DFT results

When tetragonal Fe3GaAl2 (space group P4/mmm, tetragonal) ((001) biaxial strain, ε = -1.2%) is calculated with PBEsol+SOC, the density of states within about 0.2 eV of the Fermi energy is 1.076 states/eV per atom, the maximum local spin moment is 0.773 Bohr magnetons and the magnitude of the largest atomic orbital magnetic moment is 0.041 Bohr magnetons.

When IrN2 (space group P21/c) (-2.4% biaxial strain in the (010) plane) is calculated with DFT-r2SCAN, the ΔE vs. the undeformed cell is 32.96 meV atom⁻¹ and the average in-plane stress (σxx + σyy)/2 (tensile > 0) is -25.30 GPa.